First-principles data

According to r²SCAN-D4/SMD//B3LYP-D4, the reaction of aqueous OH⁻ with Si(SiH3)3-Cl (a cluster model of Si after halogen etching) that breaks the Si-Cl bond (with 4 extra explicit water molecules and 1 M etchant, via a direct route with no adduct, other than the lowest route identified) (remark: this method missed its lab check; rough, as a constrained structure stands in for a saddle) has a free energy of activation ΔG_act (25 °C, max. rise from reactants or any prior minimum) of 33.6 kJ/mol.

At the PBE0-D3(BJ)/SMD//B3LYP-D4 level, the cleavage of the In–O bond of the indium silicate cluster model In(OH)2(H2O)-OSi(OH)3 by HF2⁻ in water (plus 3 explicit H2O, etchant conc. 1 M, route beginning with attachment of the incoming group to the metal) (remark: this method missed its lab check; the metal has fewer neighbors than in many solids, so may react far more easily than its film; the metal may hold too few waters; ωB97M-V's barriers on metals are below measured ones; forms with a further bridge, which can be much lower, were left out) shows a free energy of activation ΔG_act (25 °C, max. rise from reactants or any prior minimum) of 36.3 kJ/mol and a decadic logarithm of the Eyring–Polanyi rate per bond in s⁻¹ at 25 °C with etchant at 1 mol dm⁻³ of 6.4.

According to r²SCAN-D4/SMD//B3LYP-D4, the aqueous oxidation of the Si-Si bond of SiF3-SiF3 (a cluster model of silicon) by peracetic acid (extra explicit H2O: 3, etchant: 1 mol/L, reaction type: multistep oxidation) (remark: this method missed its lab check) has a ΔG‡ at 25 °C (maximum rise in G from the reactants or any prior on- or off-path minimum) of 20.4 kJ/mol and a decadic logarithm of the Eyring–Polanyi rate per bond in s⁻¹ at 25 °C with etchant at 1 mol dm⁻³ of 9.2.

According to ωB97M-V/C-PCM//B3LYP-D4, Sn-O bond breaking by F⁻(aq) in SnO2 modeled as a Sn(OH)3-OSn(OH)3 cluster (6 additional explicit water molecules, 1 M etchant, alternative to the lowest pathway found, incoming group binds to the metal first) (remark: this method missed its lab check; rough, as a constrained structure stands in for a saddle; the metal has fewer neighbors than in many solids, so may react far more easily than its film; the metal may hold too few waters; ωB97M-V's barriers on metals are below measured ones; forms with a further bridge, which can be much lower, were left out) has a free energy of activation ΔG_act (25 °C, max. rise from reactants or any prior minimum) of 62.8 kJ/mol.